DFT results

Formula	System	Theory	Remark	ICOHP_avg,before of retained Si–Si back bonds for surface Si that ends up bonded to 1 added F [eV]	ICOHP_avg,after of retained Si–Si back bonds for surface Si coordinated by 1 added F [eV]
OH-terminated Si(111) (one OH per top Si) with 2.6 OH per nm² replaced by F	1.15 nm² surface cell	r2SCAN+rVV10	from a provisional projection	-5.62	-5.70